Simulation summary

Calculations on gaseous Pt(cod)⁻ (doublet, anion of: (1,5-cyclooctadiene)platinum) with ωB97X-D3(BJ) yield a zero-point energy of 4.947 eV. Calculations on gaseous ZnMe(CH2Ph)⁺ (doublet, cation of: (benzyl)(methyl)zinc) with ωB97X-D3(BJ) yield a zero-point energy of 4.187 eV. With ωB97X-D3(BJ), we obtain for gaseous ReCl4⁻ (quintet, anion of: rhenium tetrachloride) a zero-point energy of 0.120 eV, a lowest harmonic wavenumber of 16 cm-1 and a highest harmonic wavenumber of 356 cm-1. With ωB97X-D3(BJ), we obtain for gaseous W(CO)5(PH3)⁺ (doublet, cation of: pentacarbonyl(phosphine)tungsten) a zero-point energy of 1.872 eV. With ωB97X-D3(BJ), we obtain for gaseous SiCpMe3⁺ (doublet, cation of: (cyclopentadienyl)trimethylsilane) a zero-point energy of 5.315 eV. Calculations on gaseous AsCl⁻ (doublet, anion of: arsenic monochloride) with ωB97X-D3(BJ) yield a zero-point energy of 0.021 eV and a harmonic wavenumber of 334 cm-1. With ωB97X-D3(BJ), we obtain for gaseous RuO3F2⁻ (doublet, anion of: difluorotrioxoruthenium) a zero-point energy of 0.350 eV, a lowest harmonic wavenumber of 190 cm-1 and a highest harmonic wavenumber of 921 cm-1. With ωB97X-D3(BJ), we obtain for gaseous NiF2⁺ (quartet, cation of: nickel difluoride) a zero-point energy of 0.119 eV. With ωB97X-D3(BJ), we obtain for gaseous LaCl2(NCO)⁺ (doublet, cation of: dichloro(isocyanato)lanthanum) a zero-point energy of 0.388 eV, a lowest harmonic wavenumber of 39 cm-1 and a highest harmonic wavenumber of 2215 cm-1. With ωB97X-D3(BJ), we obtain for gaseous ZnMe(SiH3)⁻ (doublet, anion of: methyl(silyl)zinc) (remark: the ion is at best metastable) a zero-point energy of 1.561 eV. Calculations on gaseous CuCp(py)⁺ (doublet, cation of: (cyclopentadienyl)(pyridine)copper) with ωB97X-D3(BJ) yield a zero-point energy of 4.741 eV. With ωB97X-D3(BJ), we obtain for gaseous Ir(OMe)2⁺ (singlet, cation of: dimethoxoiridium) a zero-point energy of 2.313 eV. Calculations on gaseous c-C2H4O⁻ (doublet, rearranged, anion of: ethylene oxide) with ωB97X-D3(BJ) (remark: the ion is at best metastable) yield a zero-point energy of 1.414 eV, a lowest harmonic wavenumber of 319 cm-1 and a highest harmonic wavenumber of 3170 cm-1. Calculations on gaseous SnMeEt⁻ (doublet, anion of: ethyl(methyl)tin) with ωB97X-D3(BJ) yield a zero-point energy of 2.678 eV. With ωB97X-D3(BJ), we obtain for gaseous Rh(C4H6)⁻ (singlet, anion of: (butadiene)rhodium) (remark: a ground state's spin is unsure) a zero-point energy of 2.289 eV. With ωB97X-D3(BJ), we obtain for gaseous Si(nBu)Cl3 (name: butyltrichlorosilane) a zero-point energy of 3.525 eV.